formula  space group  system  theory  remark  result  observed
Pb3Bi2Se6  R-3m  -  SCAN+rVV10  -  calculated VBM–CBM gap 0.61 eV  -
tetragonal Ba3Sc2S6  I4/mmm  -  PBEsol  doubtful  low-frequency dielectric constant 18.3  -
ZnHgTi2O6  R3  +1.2% uniaxial strain along [0001]  r2SCAN+D3(BJ)  -  calculated VBM–CBM gap 2.82 eV  -
zinc-blende ZnTe  -  -  PBEsol  -  Tr(κL)/3 at 300 K 22.41 W/(m·K); direction-averaged lattice contribution to the thermal conductivity at 300 K with every element isotopically pure 23.71 W/(m·K)  thermal conductivity = 0.18 W/(cm K) (cubic, 300 K)
SrPdBi2O6  R3  -  PBEsol  -  calculated VBM–CBM gap 0.98 eV  -
cubic Ti6Ga2O  Fm-3m  -  MACE-MPA-0 (machine-learned potential)  -  shear modulus (VRH average) 46.28 GPa; isotropic Young's modulus in the Voigt–Reuss–Hill (VRH) scheme 126.1 GPa; stiffness matrix element C11 170.2 GPa; stiffness matrix element C12 143.7 GPa; stiffness matrix element C44 99.43 GPa; Poisson's ratio (Voigt–Reuss–Hill average) 0.362  -
Ge3Si11  R3m  +1.6% uniaxial strain along [1-100]  HSE06  -  average volume per atom 20.8 Å³ per atom  -
trigonal InGaPAs  P3m1  -1.6% biaxial strain in the (10-10) plane  r2SCANh  -  calculated VBM–CBM gap 0.94 eV  -